First-principles data

compound; system; functional; remark; O 1s XPS binding energy referred to the vacuum level of the surface before adsorption and calibrated to a single measured peak [eV]; O 1s CLS relative to the substrate component [eV]; initial-state part of BE(O 1s) − BE(substrate O 1s) [eV]; core-hole screening contribution to the O 1s BE shift relative to the substrate signal [eV]
SiO₂(101) (α-cristobalite, single SiOH: 4.9 nm⁻²); "surface O atom (bonded to H and Si, and to Hf of the adsorbate; donating an H bond to O; level with the adsorbate-free surface's top heavy atom) beside the adsorbed product of the step O-H* + HfCl4 → O-HfCl3* + HCl, coverage 0.61 per nm²"; r2SCAN ΔSCF on r2SCAN+rVV10 geometries; "its lab check passed, but had no case like this; the product may have lower forms"; 539.32; 1.35; 1.25; 0.10